compound & symmetry & functional & density of states within about 0.4 eV of the Fermi level [states/eV per atom] \\
\hline
Sc5PdGa4 & P4/mmm & r2SCAN & 0.496 \\